amorphous 79Al2O3–21P2O5 (mol%) / r2SCAN+rVV10 (remark: a learned potential made the glass; this method failed its lab check; its conductivities tend to be low) / Allen–Feldman κ at 100 K 0.474 W m-1 K-1 / Allen–Feldman κ at 150 K 0.714 W m-1 K-1 / Allen–Feldman κ at 200 K 0.895 W m-1 K-1 / Allen–Feldman κ at 250 K 1.03 W m-1 K-1 / Allen–Feldman κ at 400 K 1.25 W m-1 K-1 / Allen–Feldman κ at 500 K 1.33 W m-1 K-1
amorphous Si81Ca19 oxynitride with 14% N / r2SCAN+rVV10 (remark: a learned potential made the glass; this method failed its lab check; its conductivities tend to be low) / Allen–Feldman κ at 100 K 0.416 W m-1 K-1 / Allen–Feldman κ at 150 K 0.590 W m-1 K-1 / Allen–Feldman κ at 200 K 0.712 W m-1 K-1 / Allen–Feldman κ at 250 K 0.800 W m-1 K-1 / Allen–Feldman κ at 400 K 0.956 W m-1 K-1 / Allen–Feldman κ at 500 K 1.01 W m-1 K-1
amorphous 52.9ZrO2–19.1Al2O3–16.9Nb2O5–11Y2O3 (mol%) / r2SCAN+rVV10 (remark: a learned potential made the glass; this method failed its lab check; its conductivities tend to be low) / Allen–Feldman κ at 100 K 0.462 W m-1 K-1 / Allen–Feldman κ at 150 K 0.663 W m-1 K-1 / Allen–Feldman κ at 200 K 0.811 W m-1 K-1 / Allen–Feldman κ at 250 K 0.917 W m-1 K-1 / Allen–Feldman κ at 400 K 1.09 W m-1 K-1 / Allen–Feldman κ at 500 K 1.15 W m-1 K-1
amorphous Si79C21 at 2.414 g/cm³ / r2SCAN+rVV10 (remark: a learned potential made the glass; this method failed its lab check; its conductivities tend to be low) / Allen–Feldman κ at 100 K 0.397 W m-1 K-1 / Allen–Feldman κ at 150 K 0.554 W m-1 K-1 / Allen–Feldman κ at 200 K 0.650 W m-1 K-1 / Allen–Feldman κ at 250 K 0.708 W m-1 K-1 / Allen–Feldman κ at 400 K 0.789 W m-1 K-1 / Allen–Feldman κ at 500 K 0.810 W m-1 K-1